- MgCaGeO4 in Pnma: r²SCAN highest polar longitudinal frequency 833 cm-1
- PdVF6 (palladium vanadium fluoride) in P-1: r2SCAN+U net moment 0.0 μB per atom
- tetragonal WMgSr2O6, holes: HSE06 + spin-orbit coupling Seebeck coefficient at 600 K (doping 1e+18 per cm³) 806 μV/K, Seebeck coefficient at 600 K (doping 1e+19 per cm³) 608 μV/K, Seebeck coefficient at 600 K (doping 1e+20 per cm³) 410 μV/K, Seebeck coefficient at 600 K (doping 1e+21 per cm³) 214 μV/K
- Ta2Ir2GaSb in I-42d: r²SCAN mean phonon frequency (Ta) 150 cm-1, mean phonon frequency (Ir) 149 cm-1, mean phonon frequency (Ga) 177 cm-1, mean phonon frequency (Sb) 174 cm-1
- SnCoTeO6 in P-31c: r2SCAN+U and HSE06 strongest infrared line 540 cm-1, strongest infrared line's intensity 2149 km/mol, total infrared intensity 5619 km/mol, highest polar longitudinal frequency 718 cm-1
- Ge2TeSe in Pmc21, holes: HSE06 + spin-orbit coupling Seebeck coefficient at 900 K (doping 1e+18 per cm³) 98 μV/K, Seebeck coefficient at 900 K (doping 1e+19 per cm³) 246 μV/K, Seebeck coefficient at 900 K (doping 1e+20 per cm³) 268 μV/K, Seebeck coefficient at 900 K (doping 1e+21 per cm³) 110 μV/K
- Mn3AlC in Pm-3m: r²SCAN mean on site force constant (Mn) 170 N/m, mean on site force constant (Al) 92 N/m, mean on site force constant (C) 267 N/m
- AgAsTeO6 in P-31c, at T = 300 K: r²SCAN lattice thermal conductivity 4.4 W/(m K), isotopically pure lattice thermal conductivity 4.4 W/(m K), lattice thermal conductivity in 100 nm grains 3.9 W/(m K), lattice thermal diffusivity 1.9 mm²/s, isochoric heat capacity 2.34 MJ/(m³ K), heat capacity weighted anharmonic linewidth percent of frequency 1.5